Calculated properties

Formula & Space group & Case & Method & Remark & γ$_{surf}$ [J/m²] & experiment \\
\hline
(110)-oriented ordered Sc$_{0.6}$Al$_{0.4}$N surface & #12 & 11.6 Å thick layer & PBEsol & - & 2.82 & - \\
(10$\bar{1}$0)-oriented GeHfO$_{4}$ surface & #186 & 5.2 Å thick layer & PBE & - & 1.13 & - \\
Ga & Cmce & (010) surface, 7.6 Å film & PET-MAD-S 1.6 (machine-learned potential) & - & 0.98 & Ga (Cmce): mean surface energy = 0.767 J/m² (283 to 293 K) \\
(100)-oriented AlNaSi surface & #129 & 4.1 Å thick layer & LDA & - & 0.75 & - \\
Pb2SeTe & R-3m & (11-20) surface, 8.8 Å film & PBE & doubtful: it includes the strain energy of another functional's geometry & 0.24 & - \\
(010)-oriented Pt$_{2}$Si surface & #62 & 7.3 Å thick layer & PBEsol & - & 1.80 & - \\
(11$\bar{2}$0)-oriented RuMoN$_{2}$ surface & #194 & 5.7 Å thick layer & PET-OMat-S (machine-learned potential) & - & 1.63 & - \\
(11$\bar{2}$0)-oriented AuYGe surface & #186 & 6.7 Å thick layer & SCAN & doubtful: it includes the strain energy of another functional's geometry & 1.54 & - \\
(001)-oriented orthorhombic HfSrO$_{3}$ surface & #62 & 8.6 Å thick layer & r²SCAN & - & 1.46 & - \\
zinc-blende BeS & F-43m & (110) surface, 20.7 Å film & SCAN & doubtful: it includes the strain energy of another functional's geometry & 0.74 & - \\
WMo2 & Fmmm & (010) surface, 8.9 Å film & MACE-MPA-0 (machine-learned potential) & - & 2.92 & - \\
(010)-oriented VTiSi$_{4}$ surface & #38 & 3.5 Å thick layer & PBE & - & 2.01 & - \\
(110)-oriented zinc-blende AlSb surface & - & 8.7 Å thick layer & r²SCAN & doubtful: it includes the strain energy of another functional's geometry & 0.65 & - \\
(10$\bar{1}$0)-oriented Ni$_{2}$CoSi$_{6}$ surface & #164 & 9.9 Å thick layer & revPBE & doubtful: it includes the strain energy of another functional's geometry & 1.46 & - \\
(100)-oriented GeO$_{2}$ surface & #96 & 10.0 Å thick layer & PBEsol & - & 0.46 & - \\
(010)-oriented AlIn$_{2}$AsSb$_{2}$ surface & #44 & 13.2 Å thick layer & PBEsol & doubtful: it includes the strain energy of another functional's geometry & 0.43 & - \\
NbAs2 & C2/m & (110) surface, 12.4 Å film & PBE & doubtful: it includes the strain energy of another functional's geometry & 1.26 & - \\
wurtzite AlN & P63mc & (10-10) surface, 13.5 Å film & revTPSS & doubtful: it includes the strain energy of another functional's geometry & 2.33 & - \\
(10$\bar{1}$0)-oriented SnIn surface & #194 & 4.0 Å thick layer & MACE-MPA-0 (machine-learned potential) & - & 0.37 & - \\
In5N2As3 & R3m & (11-20) surface, 5.9 Å film & r²SCAN & doubtful: it includes the strain energy of another functional's geometry & 0.49 & - \\
(11$\bar{2}$0)-oriented ordered HgS$_{0.5}$Se$_{0.5}$ surface & #156 & 4.3 Å thick layer & RPBE & doubtful: it includes the strain energy of another functional's geometry & 0.05 & - \\
(001)-oriented FeB-type LaSi surface & #62 & 5.9 Å thick layer & PBE+D3 & - & 1.23 & - \\
cassiterite (SnO$_{2}$) & - & (110) face, 16.8 Å thick layer & PBE & doubtful: it includes the strain energy of another functional's geometry & 0.99 & - \\
(010)-oriented Pd$_{7}$Se$_{2}$ surface & #14 & 10.7 Å thick layer & r²SCAN & doubtful: it includes the strain energy of another functional's geometry & 1.11 & - \\